Calculated properties

## C₁₀H₈Cl₂F₂N₂Pt in P1̄, No. 2, pressure: 1 GPa
r²SCAN+D3(BJ) results
lowest optical phonon at the zone centre (negative if imaginary): 66.82 cm⁻¹

## NiCrSb₂ in P6₃/mmc, No. 194, with the lattice vectors of NiWSb₂
HSE06 results
net magnetic moment: 0.89 μB/atom

## CsRbNaAs in P6₃mc, No. 186, pressure: 1 GPa
HSE06 results
mean electron effective mass: 0.17 m_e

## Nb₈Au in I4/mmm, No. 139, (001) biaxial strain, ε = +1%
r²SCAN results
lattice constant a: 9.836 Å
lattice constant c: 3.367 Å
density: 9.586 g/cm³
mean distance to the nearest neighbour: 2.840 Å
shortest distance from Nb to its first shell of neighbours: 2.810 Å
longest distance from Nb to its first shell of neighbours: 3.367 Å

## Hf₃S₂SeTe₃ in R3, No. 146
HSEsol results
theoretical smallest direct gap: 1.139 eV

## NbAuAl in P63/mmc
MS1 results
density of states within about 0.2 eV of the Fermi level: 0.623 states/eV per atom

## V₂CO in P6₃/mmc, No. 194, [0001], [11̄00] shear strain component = +1.2%
r²SCAN results
mean distance to the nearest neighbour: 2.036 Å
shortest distance from V to its first shell of neighbours: 1.987 Å
longest distance from V to its first shell of neighbours: 2.226 Å

## Cd₃Pb₄S₃Se₄ in R3m, No. 160
r²SCAN results
remark: doubtful: it includes the strain energy of another functional's geometry
formation energy: -0.65 eV/atom

## CrCu₂ in I4/mmm, No. 139
SG4 results
remark: not the ground state; doubtful
volume: 11.3 Å³/atom

## PbMnCdF6 in P312, on the lattice of PbMnZnF6
rSCAN results
theoretical band gap: 2.00 eV

## In₆AlP₅Sb₂ in R3m, No. 160
MS-B86bl results
theoretical band gap: 0.00 eV

## NiPd7B4 in Cm
PET-MAD-S 1.6 (machine-learned potential) results
volume: 12.3 Å³/atom

## Co₂PdNi₃ in P2/m, No. 10
PBEsol+DMFT results
largest lasting moment of a d shell in the paramagnet: 1.303 μB
largest instantaneous moment of a d shell: 1.769 μB
mass enhancement of the quasiparticles: 2.866

## D03 Fe₃Ge
WC results
formation energy: -0.14 eV/atom

## trirutile copper(II) tantalate, ε_[110] = -3%, uniaxial
PBEsol results
net magnetic moment: 0.11 μB/atom

## IrNiCu₂ in C2/m, No. 12, (100) biaxial strain, ε = +1%
r²SCAN+rVV10 results
theoretical band gap: 0.00 eV

## V6CrMn in Cmmm
r²SCAN results
density of states within about 0.2 eV of the Fermi level: 1.088 states/eV per atom

## Ge3SnSe2Te2 in P4/mmm
PBEsol results
formation energy: -0.14 eV/atom

## In₂Ga₂SSe₃ in Pm, No. 6, (001) biaxial strain, ε = -1.2%
PET-OMAD-S+D3(BJ) (machine-learned potential) results
energy relative to the unstrained cell: 2.228 meV/atom
mean in-plane stress, positive in tension: -1.250 GPa

## CsRbNa₂Cd₂O₄ in C2, No. 5, (001) biaxial strain, ε = -2.4%
r²SCAN results
lattice constant a: 7.091 Å
lattice constant b: 10.04 Å
lattice constant c: 6.184 Å
density: 5.049 g/cm³
mean distance to the nearest neighbour: 2.376 Å
shortest distance from Cd to its first shell of neighbours: 2.187 Å

## Mn2Co3Sn in P-3m1, on the lattice of Mn2Co3Ge
WC results
density of states within about 0.2 eV of the Fermi level: 0.305 states/eV per atom
spin polarisation near the Fermi level: 99.29 %
largest spin moment on one atom: 2.840 μB

## ScCoF₆ in R3̄, No. 148
PET-OMat-S (machine-learned potential) results
volume: 13.4 Å³/atom

## Ta₂RuCo in P4/mmm, No. 123, pressure: 12 GPa
LDA results
theoretical band gap: 0.00 eV

## Rb4TlH5 in R-3m
TPSS results
remark: doubtful: it includes the strain energy of another functional's geometry
formation energy: -0.04 eV/atom